Calculated properties

## (01-12) GaF3 at the fivefold site, reaction Ga* + 3 F* + CO(g) → Ga vacancy + GaF3(CO)(g) at a top Ga atom (originally bonded to 5 F), 2.01 nm² cell
ωB97M-V//r2SCAN+rVV10 results
remark: not checked against measurements
overall reaction energy per atom removed: 4.04 eV